Compound	Symmetry	Case	Theory	Calculated E_gap [eV]
Hg4SSe3	P3m1	+1.2% biaxial strain in the (0001) plane	r2SCAN meta-GGA	0.0
AuTlMn3O8	Cm	-	vdW-DF-cx	0.0
sinoite (disilicon dinitride oxide)	-	biaxial ε_∥ = +1%, (100) plane	HSE06@PBE	6.4
Mn6PtNiN2	P4/mmm	biaxial ε_∥ = -1.2%, (001) plane	DFT-LDA	0.0